DFT results

MgZnSi2N4 [P2_1], neutral Mg-on-Zn antisite, 32-atom cell, from the pure elements / GGA-PBE (remark: doubtful: it includes the strain energy of another functional's geometry) / E_f: -1.38 eV
GaAlPSb [R3m], neutral Ga-on-Al antisite, 28-atom cell, from the pure elements / r²SCAN (remark: doubtful: it includes the strain energy of another functional's geometry) / E_f: 0.12 eV
cassiterite (SnO2), neutral native O interstitial, 24-atom cell, Sn-rich / PBE+D3 / E_f: 4.57 eV
SiO2 [Pna2_1], neutral native O interstitial, 24-atom cell, O-rich / PW91 (remark: doubtful: it includes the strain energy of another functional's geometry) / E_f: 1.88 eV
normal spinel Mg2TiO4, neutral Mg-site vacancy, 28-atom cell, from the pure elements / r²SCAN (remark: doubtful: it includes the strain energy of another functional's geometry) / E_f: 9.55 eV
Ti5Ga4 [P6_3/mcm], neutral Ti-site vacancy (14-fold site), 36-atom cell, Ga-rich / PET-MAD-S 1.6 (machine-learned potential) / E_f: 1.96 eV
In5Ga2P7 [Cm], neutral P-site vacancy (site 1 of 4), 28-atom cell, from the pure elements / PET-OMat-S (machine-learned potential) / E_f: 2.26 eV
Ti4HgPbC2 [P-6m2], neutral C-site vacancy, 32-atom cell, from the pure elements / r²SCAN / E_f: 3.43 eV
rock-salt PbTe [Fm-3m], neutral O interstitial, 32-atom cell, Pb-rich / GGA-PBEsol / E_f: -0.62 eV
Hf6Ta2TeSSe14, neutral Hf-site vacancy (site 3 of 4) in a sheet, 24-atom cell, from the pure elements / PET-OMAD-S (machine-learned potential) / E_f: 5.02 eV
InGa2Al2Sb5 [Cm], neutral Sb-site vacancy (next to 1 Ga and 3 In), 30-atom cell, from the pure elements / GGA-PBEsol (remark: doubtful) / E_f: 1.59 eV
InGaAlAs3 [Imm2], neutral Ga-on-In antisite, 30-atom cell, from the pure elements / LDA (remark: doubtful: it includes the strain energy of another functional's geometry) / E_f: 0.02 eV
Pb2ZrTiO6 [P4mm], neutral O-site vacancy (next to 1 Zr), 30-atom cell, from the pure elements / MACE-MPA-0 (machine-learned potential) / E_f: 4.94 eV
HgZnTe2 [P6_3mc], neutral Zn-on-Hg antisite, 32-atom cell, from the pure elements / GGA-PBEsol / E_f: -0.54 eV
SiGe [Cm], neutral Si vacancy (site 2 of 6), 36-atom cell, Si-rich / MACE-MPA-0 (machine-learned potential) / E_f: 1.97 eV
Cs2AgBiF6 [Fm-3m], neutral Cs vacancy, 30-atom cell, from the pure elements / MACE-MPA-0 (machine-learned potential) / E_f: 3.66 eV
HfZr3CN3 [Pmmm], neutral N-on-C antisite, 32-atom cell, from the pure elements / GGA-PBEsol / E_f: -1.78 eV
CSi3 [P-4m2], neutral Si-on-C antisite, 32-atom cell, C-rich / LDA (remark: doubtful: it includes the strain energy of another functional's geometry) / E_f: -1.10 eV
HCdOCl [P6_3mc], neutral H-site vacancy, 32-atom cell, from the pure elements / MACE-MPA-0 (machine-learned potential) / E_f: 2.52 eV
Y3Sc4InN8 [Pmmm], neutral N-site vacancy (next to 4 Sc and 2 Y), 32-atom cell, from the pure elements / r2SCAN+rVV10 / E_f: 4.03 eV
YLuB4C4 [P4/m], neutral Y-on-Lu antisite, 40-atom cell, from the pure elements / r²SCAN / E_f: -0.30 eV
Au2O [Pn-3m], neutral O vacancy, 24-atom cell, Au-rich / r²SCAN / E_f: 0.31 eV
In3GaSe4 [P3m1], neutral Ga-on-In antisite (site 3 of 3), 32-atom cell, from the pure elements / PBE+D3 (remark: doubtful: it includes the strain energy of another functional's geometry) / E_f: -0.15 eV
CoCu [R-3m], neutral Cu-site vacancy, 32-atom cell, Co-rich / GGA-PBEsol / E_f: 1.65 eV